{"compound": "Ga5N4P", "space_group": "R3m", "system": "Ga(i)^{0} center, periodic cell with 30 atoms", "method": "DFT-PBEsol", "density of states within about 0.4 eV of the Fermi level [states/eV per atom]": 0.119}
{"compound": "Sc8InS4", "space_group": "I4/m", "system": "Sc(i)^{0} center, periodic cell with 26 atoms", "method": "DFT-HSE06", "density of states within about 0.4 eV of the Fermi level [states/eV per atom]": 0.502}
{"compound": "CaTiN2", "space_group": "Pmmn", "system": "(100) surface, 7.2 Å film", "method": "DFT (LDA)", "ionization energy [eV]": 3.96}
{"compound": "ScTeSe", "space_group": "Cmcm", "method": "DFT-r2SCAN", "lattice constant a [Å]": 4.035, "lattice constant b [Å]": 14.69, "lattice constant c [Å]": 5.487}